SiI2F2 (Fmm2), (110) face by r2SCAN meta-GGA -> γ_surf 0.03 J m-2